Simulation summary

PBEsol+DMFT predicts that VNiPt2 in P4/mmm has a largest long-lived d-shell local moment in the paramagnetic state of 1.077 μB, an instantaneous d-shell moment (maximum over sites) of 2.097 μB and a quasiparticle mass enhancement of 1.912.
PBEsol+DMFT predicts that the Co-Pt-Al compound Co$_3$PtAl$_4$ in R3 has a largest long-lived d-shell local moment in the paramagnetic state of 0.317 μB, an instantaneous d-shell moment (maximum over sites) of 1.374 μB and a quasiparticle mass enhancement of 1.544.